Computed values

| Crystal | Symmetry | System | Theory | Remark | Result | experimental value |
|---|---|---|---|---|---|---|
| BaMnCoP2 | - | (100) film, about 8 Å thick, with Ni for the outermost Mn | DFT (r2SCAN) | doubtful | magnetic moment per atom 0.21 Bohr magnetons per atom | - |
| pyrochlore La₂Sn₂O₇ | - | Lu incorporated on the La sublattice (Lu(La)), on 1 of 8 sublattice sites | DFT (PBEsol) | - | calculated largest E_g near the Fermi energy 2.823 eV; calculated occupied-unoccupied gap 2.823 eV | undoped La2Sn2O7 (pyrochlore, Fd-3m): band gap 4.3 eV |
| Ga4NPAs2 | P-4m2 | neutral As-on-P antisite, 32-atom cell | DFT (r2SCAN) | - | average nearest-neighbor outward relaxation at the defect site 0.059 Å; max. displacement of host atoms 0.059 Å | - |
| Y₆UO₁₂ | R3̄ | neutral Y self-interstitial (Yᵢ), supercell size: 38 atoms, reference: pure elements | hybrid DFT (HSE06) | doubtful: it includes the strain energy of another functional's geometry | ΔE_f -0.53 eV | - |